Calculated properties

## interstitial oxygen in a monoclinic HfO2(010) stack between TiN(001) electrodes, enriched by 3.7 O per nm², in monoclinic HfO2, 6.7 Å from the outermost electrode plane at interface 1, 9.4×10¹³ cm⁻²
r2SCAN meta-GGA results
remark: one site in one model
charge state at the electrode Fermi level: -2 e
Bader electrons gained by the electrode from the defect: -0.83
Bader charge on O: -1.35 e
shortest interatomic distance from the O atom to a bonded neighbor, Hf: 2.100 Å

## C_O defect in an a-HfO2/a-SiO2 stack between TiN(001) electrodes with 1.7 surplus O/nm², 10.6 Å from the electrode's outer plane at interface 1 (with the amorphous HfO2) and 1.6 Å from the boundary between the oxides, in the amorphous HfO2, at a site bonded to 3 Hf, 8.6×10¹³ per cm²
LAK results
remark: one site in one model
charge state at the electrode Fermi level: -2 e
Bader electrons gained by the electrode from the defect: -0.96
Bader charge on C: -1.98 e

## substitutional La on the Hf site in the Mo(110)/m-HfO2(010)/Mo(110) metal–insulator–metal stack, monoclinic HfO2 region, 5.4 Å away from the last atomic plane of the electrode at interface 1, bonded to 7×O, 9.4×10¹³ cm⁻²
r2SCAN meta-GGA results
remark: one site in one model
charge state at the electrode Fermi level: -1 e
Bader electrons gained by the electrode from the defect: -0.27
Bader charge on La: 2.14 e
shortest interatomic distance from the La atom to a bonded neighbor, O: 2.220 Å